Calculated properties

ωB97M-V/SMD//B3LYP-D4 predicts that H3PO4-mediated Ge–O bond cleavage in Ge(GeH3)3–OGeH3 in water, a cluster model of germanium's native oxide (3 additional explicit H₂O, etchant at 1 mol L⁻¹, alternative pathway (direct, no adduct) rather than the lowest found) (remark: this method missed its lab check) has a maximum Gibbs energy rise from the reactants or any minimum to a later transition state at 25 °C of 59.8 kJ mol⁻¹. PW6B95-D3(BJ)//ωB97X-D3(BJ) predicts that the gas-phase ligand exchange ScCp2Cl + AlCl3 → ScCpCl2 + AlCpCl2 (remark: not checked against measurements) has an enthalpy change from reactants to products at 298 K of 47.8 kJ mol⁻¹. r2SCAN meta-GGA gives Pd_Hf in HfZrO4 (HZO) (P21) (alloy with an ordered atomic arrangement) (remark: this charge state isn't settled) a shortest Pd–O bond length, q = +2 of 1.94 Å, a palladium displacement from the lattice site in the +2 charge state of 0.50 Å, a shortest Pd–O bond length, q = -2 of 2.02 Å and a palladium displacement from the lattice site in the -2 charge state of 0.30 Å. DFT (PBEsol) gives BaZrO3 (perovskite, 8 f.u. cell, 1 Zn in place of Zr, 2 La in place of Ba) (stress-free P1 cell, most stable ordering found, pseudocubic frame with a ≤ b ≤ c, single-domain state at 0 K, strain held fixed) (remark: the same calculation in r2SCAN+rVV10 missed its lab check; the cell is polar, so this may be a frozen ferroelectric's response) a lowest principal static dielectric constant of 41.6, a middle eigenvalue of ε_static of 42.3 and a maximum principal static relative permittivity of 49.3.